Calculated properties

revPBE run on CaY2Te2Se2 [P2/m] (remark: doubtful: it includes the strain energy of another functional's geometry) finished: energy of mixing from CaY2Te4 and CaY2Se4 in the P2/m structure = 4.707 meV/atom